Computed values

CoPd5Si3 (I-4m2) was studied in DFT (PBEsol), where its formation enthalpy equals -0.61 eV per atom.

Mo3MnSe8 (R-3m) (on the lattice of Cr3MnSe8) was studied in r²SCAN+rVV10, where its mean nearest-neighbour (NN) spacing equals 2.537 Å and its average Mo-site bond length (6 nearest neighbors) equals 2.556 Å.

monoclinic CaGe2O5 (at p = 16 GPa) was studied in MVS, where its calculated minimum vertical band gap equals 4.715 eV.

Sn2Sb2O7 (C2/m) was studied in DFT-LDA, where its calculated VBM–CBM gap equals 0.00 eV.

Within HSE06 hybrid DFT, Ti2Pt2InSb (I-42d) (-1.2% equibiaxial strain in (001)) is found to have a lattice parameter a of 6.085 Å, a cell parameter along the c axis of 12.53 Å, a mass density of 10.34 g/cm^3, a mean nearest-neighbour (NN) spacing of 2.649 Å, a shortest center-to-vertex distance in the Ti coordination polyhedron of 2.650 Å and a longest center-to-vertex distance in the Ti coordination polyhedron of 3.200 Å.

Within SevenNet-0 (machine-learned potential), Cd4HgO5 (C2/m) (+2.4% equibiaxial strain in (001)) is found to have an atomic volume of 14.2 Å3/atom.

Hg3Zn2Te5 (Cm) was studied in r2SCAN meta-GGA, where its directionally averaged hole effective mass (harmonic mean) equals 0.080 m₀.

Within PET-OMat-S (machine-learned potential), Ni2AgS4 (P2/m) ((001) biaxial strain, ε∥ = -2.4%, ε⊥ = 0) is found to have an energy difference ΔE with respect to the unstrained lattice of 11.82 meV atom⁻¹ and an average in-plane stress (tensile positive) of -4.759 GPa.